Computed values

[GGA-PBE] ordered SnS0.5Se0.5, two-dimensional structure, ε_xx = +2.4%, other strain components zero, x ∥ shortest lattice vector: strain energy = 3.603 meV/atom, 2D uniaxial stress σ (positive in tension) = 1.056 N/m
[PBE+D3(BJ)] AlCuF4 (Cmmm, No. 65): lattice parameter a = 6.858 Å, lattice parameter b = 7.477 Å, cell parameter along the c axis = 2.866 Å, calculated density = 3.763 g/cm^3, mean nearest-neighbour (NN) spacing = 1.883 Å
[GGA-PBE] Fe3GaZr2 (P63/mmc, No. 194): average volume per atom = 14.9 A^3/atom
[SCAN] Bi4Cu7Mn (Amm2, No. 38): electronic DOS in a window of about ±0.4 eV centered on the Fermi energy = 0.379 states/eV per atom, DOS spin polarization near E_F = -12.73 %, maximum spin magnetic moment on a single atom = 3.848 Bohr magnetons
[HSE06@PBE] As3B5GaN3 (P-6m2, No. 187): calculated direct gap E_g,dir = 0.715 eV
[DFT-LDA] CsPbClBr2 (P4/mmm): average volume per atom = 37.6 A^3/atom
[PET-OMat-S+D3(BJ) (machine-learned potential)] GaP (gallium monophosphide), P = 4 GPa: bulk modulus K = 99 GPa [expt.: GaP (zincblende, F-43m) at ambient pressure: bulk modulus 91 GPa]
[GGA-PBEsol] O6PbSr2Zr (P4/mmm, No. 123): calculated density = 6.489 g/cm^3, mean nearest-neighbour (NN) spacing = 2.246 Å, lattice parameter a = 4.185 Å, cell parameter along the c axis = 8.322 Å, average nearest-neighbor distance at the 6-coordinate Pb site = 2.102 Å